Simulation summary

1. ilmenite-type ZnGeO3 (R-3): r2SCAN high-frequency dielectric constant ε_∞ 4.01, lowest Γ-point optical vibrational wavenumber 132 cm^-1, highest Γ-point phonon frequency including LO–TO splitting 709 cm^-1, average frequency of the IR-active modes 232 cm^-1
2. ZrMnO3 (No. 161): HSE06, on the structure from r²SCAN+U high-frequency dielectric constant ε_∞ 4.34
3. CsCl-type CaTe: PBE0 high-frequency dielectric constant ε_∞ 7.35, lowest Γ-point optical vibrational wavenumber 81 cm^-1, highest Γ-point phonon frequency including LO–TO splitting 190 cm^-1
4. ZnMg2Te3 (No. 9): HSEsol high-frequency dielectric constant ε_∞ 5.74, lowest Γ-point optical vibrational wavenumber 41 cm^-1, highest Γ-point phonon frequency including LO–TO splitting 287 cm^-1
5. Fe2GeO5 (No. 2): HSE06, on the structure from r²SCAN+U high-frequency dielectric constant ε_∞ 4.49
6. ZrLi11Sb5 (No. 8): r2SCAN high-frequency dielectric constant ε_∞ 9.37
7. Ag2BaSiS4 (No. 121): r2SCAN high-frequency dielectric constant ε_∞ 5.75
8. W2K2O7 (No. 14): r²SCANh high-frequency dielectric constant ε_∞ 3.63, lowest Γ-point optical vibrational wavenumber 26 cm^-1, highest Γ-point phonon frequency including LO–TO splitting 947 cm^-1
9. HfGeO4 (No. 88): r2SCAN high-frequency dielectric constant ε_∞ 4.34, lowest Γ-point optical vibrational wavenumber 144 cm^-1, highest Γ-point phonon frequency including LO–TO splitting 830 cm^-1, average frequency of the IR-active modes 250 cm^-1
10. Cd3BeTe4 (P-43m): r²SCAN0 high-frequency dielectric constant ε_∞ 6.65, lowest Γ-point optical vibrational wavenumber 41 cm^-1, highest Γ-point phonon frequency including LO–TO splitting 410 cm^-1
11. palmierite-type Ba3Nb2O8 (R-3m): r²SCANh high-frequency dielectric constant ε_∞ 3.45, lowest Γ-point optical vibrational wavenumber -46 cm^-1, highest Γ-point phonon frequency including LO–TO splitting 888 cm^-1
12. CdAg2SiTe3Se (No. 8): r2SCAN high-frequency dielectric constant ε_∞ 8.81
13. AgGaSe2O8 (No. 12): HSE06 high-frequency dielectric constant ε_∞ 2.92, lowest Γ-point optical vibrational wavenumber 26 cm^-1, highest Γ-point phonon frequency including LO–TO splitting 996 cm^-1
14. Zn3PBr3 (Pm): HSEsol high-frequency dielectric constant ε_∞ 4.42, lowest Γ-point optical vibrational wavenumber 44 cm^-1, highest Γ-point phonon frequency including LO–TO splitting 422 cm^-1
15. In2SiSe (No. 122): r²SCANh high-frequency dielectric constant ε_∞ 10.28, lowest Γ-point optical vibrational wavenumber 51 cm^-1, highest Γ-point phonon frequency including LO–TO splitting 369 cm^-1
16. Cd2Ca2TeSe3 (No. 5): HSEsol high-frequency dielectric constant ε_∞ 4.80, lowest Γ-point optical vibrational wavenumber 47 cm^-1, highest Γ-point phonon frequency including LO–TO splitting 250 cm^-1
17. BaLu2O4 (Pnma): r²SCANh high-frequency dielectric constant ε_∞ 3.92, lowest Γ-point optical vibrational wavenumber 52 cm^-1, highest Γ-point phonon frequency including LO–TO splitting 589 cm^-1
18. double perovskite La2LiSbO6: HSE06 high-frequency dielectric constant ε_∞ 3.89, lowest Γ-point optical vibrational wavenumber 71 cm^-1, highest Γ-point phonon frequency including LO–TO splitting 679 cm^-1
19. AlScO3 (No. 161): r2SCAN high-frequency dielectric constant ε_∞ 3.91, lowest Γ-point optical vibrational wavenumber 242 cm^-1, highest Γ-point phonon frequency including LO–TO splitting 804 cm^-1, average frequency of the IR-active modes 352 cm^-1
20. BaCa2RhO5 (Immm): PBEsol+U, on the structure from r²SCAN high-frequency dielectric constant ε_∞ 15.33
21. Mn3TeO6 (No. 148): HSE06, on the structure from r²SCAN+U high-frequency dielectric constant ε_∞ 3.76
22. Sn7ZrO16 (No. 71): HSE06 high-frequency dielectric constant ε_∞ 3.94, lowest Γ-point optical vibrational wavenumber 87 cm^-1, highest Γ-point phonon frequency including LO–TO splitting 782 cm^-1
23. anatase-type ZrO2: HSE06 high-frequency dielectric constant ε_∞ 3.85, lowest Γ-point optical vibrational wavenumber 140 cm^-1, highest Γ-point phonon frequency including LO–TO splitting 798 cm^-1 [observed: ZrO2 (tetragonal, P42/nmc): electronic permittivity 4.9 (orientation average)]
24. Al2SbAs (P-4m2): HSEsol high-frequency dielectric constant ε_∞ 9.25, lowest Γ-point optical vibrational wavenumber 83 cm^-1, highest Γ-point phonon frequency including LO–TO splitting 372 cm^-1
25. SnMn2CdO6 (No. 146): HSE06, on the structure from r²SCAN high-frequency dielectric constant ε_∞ 7.12
26. Zn3TeSe2 (No. 9): HSEsol high-frequency dielectric constant ε_∞ 6.65, lowest Γ-point optical vibrational wavenumber 51 cm^-1, highest Γ-point phonon frequency including LO–TO splitting 245 cm^-1